Computed values

DFT (PBEsol) run on hydroxylated (-111) face of monoclinic-phase HfO2 with singly coordinated OH at 2.3 nm⁻² and bridging OH at 2.3 nm⁻², band of the C-C stretch of CH3 bonded to C (one mode per cell) at the reacting site after the step O-H* + ZnEt2 → O-ZnEt* + C2H6, supercell cross-section 1.3 nm² (remark: the product may have lower forms) finished: mean length of the stretching bonds = 1.530 Å
hybrid DFT (HSE06) run on cadmium(II) telluride, Nb_Cd center (remark: spin-orbit coupling matters here, and is left out; less sure for a partly filled d or f shell) finished: transition level above valence band (+1/0) = 1.51 eV, transition level below conduction band (+1/0) = 0.06 eV
HSE06 (relaxed in HSE06) run on O_i in a-Ga2O3, averaged across sites (remark: a learned potential made the glass; not checked against measurements; a lower hop is often missed) finished: lowest single-hop barrier (charge -2, the spare oxide ion moves on) = 0.99 eV
LAK with a full core hole on r2SCAN geometries run on InGaZnO4 (amorphous, quench rate = 270 K/ps), O atom (neighbours In at 2.09 Å (which has 3 O), In at 2.20 Å (5 O), In at 2.30 Å (6 O); 3.23 Å from the defect) at an O vacancy (charge 0; the missing O was bonded to 3 In and 1 Ga; nearest metals In at 1.5 Å, In at 2.1 Å, In at 2.4 Å, Ga at 2.8 Å and In at 3.7 Å) (remark: such values missed their lab check; a learned potential made the glass) finished: shift of the onset of the O K-edge absorption (relative to the same atom without the defect) = -0.43 eV, shift of the centroid of the O K-edge absorption (relative to the same atom without the defect) = -0.39 eV
DFT (r2SCAN) run on gallium monoarsenide, As_Ga-B_Ga complex, charge 0, atom: Ga with 4 As at 2.44 to 2.49 Å, 4.0 Å from the defect finished: Bader charge of Ga (ground state) = 0.66 e, change in the Bader charge of Ga (from the perfect crystal) = -0.01 e
r2SCAN+rVV10//rev-vdW-DF2 run on the reaction Al(CH3CH(CH2)CH3)2(CH2CHCH2)* → Al(CH3CH(CH2)CH3)2* + CH2CHCH2* on Al-terminated Ni2Al3(10-11) (remark: this method puts whole depositions too far uphill) finished: reaction energy (each species adsorbed separately) = -0.53 eV
PBEsol on HSE06 geometries run on elemental silicon, Ga_Si-Ni_i complex, charge 0, spin 1/2, about Cs symmetry, nucleus: Ni with 5 Si at 2.31 to 2.36 Å and 1 Ga at 2.37 Å, part of the defect and with the most spin (remark: transition-metal guests' couplings missed their lab check; the orbital term is left out, and may be large) finished: axial ⁶¹Ni hyperfine coupling b (A∥ = a + 2b) = 14.7 MHz
r2SCAN+rVV10 on rescaled rev-vdW-DF2 geometries run on P diffusion into the Si-terminated ZrSi2(021) surface, lattice parameters c < a < b, P coverage 1.6 nm⁻², from the lowest-energy surface site to the lowest-energy site no deeper than 2.58 Å (remark: not checked against measurements; the saddle leads to a state with a displaced host atom) finished: overall barrier (without zero-point energy) = 4.26 eV
r2SCAN+rVV10//rev-vdW-DF2 run on elementary step NH3* → NH2* + H* on Br-covered Mo(321) with 7.2 preadsorbed Br atoms per nm², cell cross-section 1.11 nm^2 (remark: not checked against measurements) finished: reaction energy (each species adsorbed separately) = -0.95 eV
r2SCAN with semicore states run on a-In–Ga–Zn–O with cation ratio In:Ga:Zn = 1:3:6, Ga atom (bonded to 5 O at 1.90 to 1.98 Å), melt-quench model no. 6, without defects (remark: such values missed their lab check; a learned potential made the glass) finished: quadrupole coupling C_Q of ⁷¹Ga = 8.3 MHz
LAK on r2SCAN geometries run on AlAs (F-43m) at a substitutional C doping level of 6.8×10²⁰ cm⁻³ (As-site dopant fraction x = 3.12%), periodic dopants in the neutral charge state, lattice vectors of the r2SCAN-relaxed undoped host, spin-orbit effects omitted (remark: not checked against measurements) finished: Fermi level below the valence band edge (undoped host with as many holes in rigid bands) = 0.146 eV, density of states at the Fermi level (undoped host with as many holes in rigid bands) = 6.9e+21 per eV per cm³
PBEsol (partly with r2SCAN force constants) + T-matrix and Boltzmann transport run on ZnTe (F-43m), B on Zn's site, charge +1, no free-carrier scattering, 1e20 defects/cm³ (remark: the same calculation in r2SCAN missed its lab check on dopants that give free carriers; the defect's scattering is probably a little low) finished: mean phonon-defect scattering rate (0.5 THz) = 0.069 ns⁻¹, mean phonon-defect scattering rate (1 THz) = 2.5 ns⁻¹, mean phonon-defect scattering rate (1.5 THz) = 25 ns⁻¹, mean phonon-defect scattering rate (2 THz) = 60 ns⁻¹
DFT (r2SCAN) run on chlorine interstitial (Cl_i) in a-In-Ga-Zn-O with In:Ga:Zn = 1:1:4, at a site where it rests at charge -1 as a chloride ion, with Cl bonded to Zn at 2.43 Å, In at 2.57 Å, Zn at 2.77 Å, Fermi level at the conduction band minimum, against ½Cl2 (remark: a learned potential made the glass; not checked against measurements; one site in one model; includes a lasting rearrangement of the glass) finished: formation energy (charge -1) = -1.51 eV
DD-PBE0 on HSE06 geometries run on hafnium zirconate (Pc, no. 7), Sc_Hf-Si_Hf complex, polar orthorhombic phase, Hf and Zr in alternate (001) planes, charge 0, spin 1/2, about C1 symmetry, nucleus: Sc with 7 O at 2.04 to 2.80 Å, part of the defect, 2.8 Å from the atom with the most spin (remark: a lower, rearranged state exists) finished: net spin on the atom (in its Voronoi cell) = -0.001 electrons
RPBE run on clean RuO2(110) surface with an adsorbed Fe_3 cluster, lowest-energy geometry found, no chemical reaction with the support (remark: the same calculation in r2SCAN+rVV10 missed its lab check; rests on an intact structure that is metastable against reacting with the surface; the slab's magnetism may be an artefact) finished: binding energy per atom against isolated adatoms (positive if bound) = 0.09 eV, energy to detach one atom as an isolated adatom = 0.38 eV, energy per atom relative to the bulk metal = 0.84 eV, binding energy per atom against free atoms (positive if bound) = 3.43 eV
rev-vdW-DF2 run on elementary step CH3NH2* → CH3* + NH2* over Al/Cu-terminated η2-CuAl(001) with lattice axes ordered b < c < a (remark: this method missed its lab check) finished: activation barrier from the adsorbed reactant = 1.87 eV, energy of the transition state relative to the gas-phase reactant = 0.52 eV
r2SCAN+rVV10 run on rocksalt-structured GaN with 12.5% of its cation sites taken by Be and 12.5% by Hf, fully relaxed, single Ga36Be6Hf6N48 SQS finished: mean Bader charge of Ga = 1.74 e, mean Bader charge of Hf = 2.45 e, mean Bader charge of Be = 1.73 e, mean Bader charge of N = -1.82 e
r2SCAN ΔSCF on r2SCAN+rVV10 geometries run on uncovered (111) face of copper, C atom (bonded to H, 2 C and In; one of 3 alike) of intact adsorbed InCp, at a coverage of 1.14/nm² (remark: not checked against measurements) finished: initial-state part of the C 1s shift (relative to C bonded to H, 2 C and In in gaseous InCp, after adding the adsorbate-free surface's work function) = 1.39 eV
DFT (r2SCAN) run on an O vacancy in amorphous In-Sn-Zn oxide (In:Sn:Zn = 3:1:2), mean over sites, Fermi level at the conduction band minimum, against ½O2 (remark: a learned potential made the glass; not checked against measurements) finished: formation energy (charge +2) = 2.03 eV
ωB97M-V/C-PCM//B3LYP-D4 run on oxidation of SiH(GeH3)(OH)-H (a cluster analogue of SiGe) at its Si-H bond by ethaneperoxoic acid in aqueous media, 1 M etchant, +3 explicit H2O, multi-step oxidation (remark: this method missed its lab check; in ωB97M-V/SMD it lies below a neighboring minimum, so is no barrier from that side) finished: Gibbs energy of the first transition state relative to the separated reactants (Si-O forms and 2 H transfers, 25 °C) = 75.7 kJ/mol, Gibbs energy of the second transition state relative to the separated reactants (2 H transfers, 25 °C) = 73.9 kJ/mol
r2SCAN+rVV10 run on shorted capacitor of polar (Pca21) Hf0.5Zr0.5O2 (001) on Ti-ended TiN(111) and under Ta-ended TaN(111), 8 cation planes thick, ordered alloy, rock-salt TiN and rock-salt TaN strained to fit the film, abrupt single-domain model, polarization counted from cubic fluorite, polarized away from the top interface, planes counted from the interface that the polarization points away from (remark: not checked against measurements; an electrode reconstructed; the film became distorted at an interface) finished: mean cation Bader charge in cation plane 7 = 2.54 e, mean cation Bader charge in cation plane 8 = 1.96 e
hybrid DFT (HSE06) run on O interstitial near the Si(111) interface with SiO2, EF at the VBM of Si, vs. O2 molecules, 0.6 Å into the Si from interface 1, bonded to 2 Si (charge 0) and 2 Si (charge -2) (remark: one site in one model; its depth differs with its charge; not checked against measurements) finished: formation energy (charge -2) = 1.10 eV
LAK on r2SCAN geometries run on cubic SrTiO3 (Pm-3m) doped with Nb on 3.7% of the Ti sites (6.2×10²⁰ cm⁻³), periodic dopants in the neutral charge state, lattice vectors of the r2SCAN-relaxed undoped host, spin-orbit effects omitted (remark: the same calculation in HSE06 missed its lab check; forms that distort the whole host were lower) finished: optical effective mass (undoped host with as many electrons in rigid bands) = 0.748 m_e, unscreened plasma energy (undoped host with as many electrons in rigid bands) = 1.07 eV
rev-vdW-DF2 run on α-cristobalite SiO2(101) slab bearing 4.9 single silanols (≡Si-OH) per square nanometer of surface, band of the O-H stretch of weakly hydrogen-bonded OH bonded to Si (the lower in wavenumber of 2 such; 2 modes per cell) at the reacting site before the step O-H* + HfCp2Me2 → O-Hf(C5H5)2Me* + CH4, supercell cross-section 1.6 nm² finished: mean length of the stretching bonds = 0.981 Å